First-principles data

NbSSe (space group P6$_3$mc, No. 186)
functional: r2SCAN+rVV10
remark: the magnetic order is undecided
largest atomic moment: 0.45 μB
magnetisation: 0.15 T
size of the spin polarisation at Fermi level: 69 %
lead of parallel spins over the best other order: 0.0 meV per magnetic atom

Ba4AgPbP (space group P4/mmm)
functional: r2SCAN meta-GGA
largest atomic moment: 0.04 μB
magnetisation: 0.01 T
size of the spin polarisation at Fermi level: 29 %